the gas-phase dissociative electron attachment e⁻ + Cu(acac)(NMe3) → Cu(NMe3) + acac⁻ (acac: acetylacetonato) was studied in r2SCAN-D4//ωB97X-D3(BJ) (remark: not checked against measurements), where its thermochemical threshold energy at 0 K equals 1.38 eV.
the gas-phase dissociative electron attachment e⁻ + MgCl(NEtMe) → Mg(NEtMe)⁻ + Cl was studied in CCSD(T)//ωB97X-D3(BJ) (remark: not checked against measurements), where its thermochemical threshold energy at 0 K equals 3.72 eV.